elementary step cyclo[C(CHO)CHCHCHCH]* + O* -> cyclo[C(CO)CHCHCHCH]* + OH* on the Rh(100) surface by rev-vdW-DF2 (remark: this method missed its lab check) => activation barrier from reactants adsorbed at infinite separation 0.90 eV
the reaction IrCl3* + Si* → IrCl2* + SiCl* on Ir(111) precovered with 7.8 Si per nm², 1.03 nm² cell by RPBE//rev-vdW-DF2 (remark: the surface itself rearranges; a pose with a barely broken bond is lower; an adsorbed state may be short-lived; it may split as it lands; only an estimate, as no saddle converged; the top lies below the separated reactants or products) => activation barrier from reactants adsorbed at infinite separation -0.03 eV
reaction Ru(EtCp)2* + H* → Ru(EtCp)* + EtCpH* on Al-terminated RuAl(100) precovered with 13.6 H per nm², 1.61 nm² cell, EtCpH: 1-ethylcyclopentadiene by RPBE//rev-vdW-DF2 (remark: only an estimate, as no saddle converged) => activation barrier from reactants adsorbed at infinite separation 1.87 eV
the reaction Ru(dmpd)2* + H* → Ru(dmpd)* + Hdmpd* on Ru(10-11), Hdmpd: 2,4-dimethyl-1,3-pentadiene, dmpd: 2,4-dimethylpentadienyl by RPBE//rev-vdW-DF2 (remark: the path may rise further; a lower path, on which other bonds change too, may exist; only an estimate, as no saddle converged) => activation barrier from reactants adsorbed at infinite separation 0.53 eV
reaction MoH2Cp2* + O* → MoH2(cyclo[CCHCHCHCH])(Cp)* + OH* on Mo(111) by optB88-vdW//rev-vdW-DF2 (remark: the same calculation in rev-vdW-DF2 missed its lab check; an adsorbate's ring lies on the surface, and has nearly left its metal; further bonds break past the saddle) => activation barrier from reactants adsorbed at infinite separation 1.31 eV
MoF6* + H* → MoF5* + HF* reaction on the tetragonal polymorph of MoSi2, (110) surface, Mo/Si-terminated by optB88-vdW//rev-vdW-DF2 (remark: the same calculation in rev-vdW-DF2 missed its lab check; the saddle is only one stage's, and another may be higher; a lower path, on which other bonds change too, may exist; DFT didn't follow the whole path; the saddle is mainly another motion than the bond's breaking) => activation barrier from reactants adsorbed at infinite separation 1.43 eV